TiWCu [P4/nmm], +1.2% biaxial strain in the (110) plane by PET-MAD-S 1.6 (machine-learned potential) → ΔE vs. the undeformed cell 4.138 meV atom⁻¹, avg. in-plane stress (+ = tension) 3.733 GPa
ordered Hg0.2Zn0.8Se0.2Te0.8 [#8], biaxially strained by +0.75% in the (001) plane by r2SCAN → ΔE vs. the undeformed cell 0.672 meV atom⁻¹, avg. in-plane stress (+ = tension) 0.499 GPa
t-lanthanum niobate, biaxially strained by +0.8% in the (001) plane by PBEsol → ΔE vs. the undeformed cell 1.365 meV atom⁻¹, avg. in-plane stress (+ = tension) 1.968 GPa
Al3P2As [#44], biaxially strained by -1.6% in the (001) plane by LDA → ΔE vs. the undeformed cell 4.348 meV atom⁻¹, avg. in-plane stress (+ = tension) -2.070 GPa
AlB2N3 [#119], biaxially strained by +1% in the (001) plane by PBEsol → ΔE vs. the undeformed cell 2.592 meV atom⁻¹, avg. in-plane stress (+ = tension) 5.898 GPa
ordered PbGeS0.5Te1.5 [#160], biaxially strained by +1.2% in the (0001) plane by LDA → ΔE vs. the undeformed cell 2.011 meV atom⁻¹, avg. in-plane stress (+ = tension) 0.975 GPa
Zr3SeS5 [#146], biaxially strained by +0.5% in the (0001) plane by r2SCAN+D3(BJ) → ΔE vs. the undeformed cell 0.584 meV atom⁻¹, avg. in-plane stress (+ = tension) 0.794 GPa
ordered In0.25Ga0.75Te0.5S0.5 [#156], +1.12% shear, axes [1-100] and [11-20] by LDA → ΔE vs. the undeformed cell 0.217 meV atom⁻¹, τ 0.277 GPa
ScAgSe2 [#160], uniaxially strained by +3% along [0001], zero transverse strain by LDA → ΔE vs. the undeformed cell 9.109 meV atom⁻¹, axial stress under uniaxial loading (tensile positive) 4.343 GPa
SeTe2 [#1], biaxially strained by +0.5% in the (001) plane by r2SCAN+D3(BJ) → ΔE vs. the undeformed cell 0.291 meV atom⁻¹, avg. in-plane stress (+ = tension) 0.292 GPa
BaLaNO [#160], biaxially strained by +1% in the (10-10) plane by MACE-MPA-0 (machine-learned potential) → ΔE vs. the undeformed cell 1.970 meV atom⁻¹, avg. in-plane stress (+ = tension) 1.540 GPa
ZrGe2O6 [#162], +6.75% shear, axes [11-20] and [0001] by r2SCAN+D3(BJ)-ATM → ΔE vs. the undeformed cell 22.89 meV atom⁻¹, τ 10.48 GPa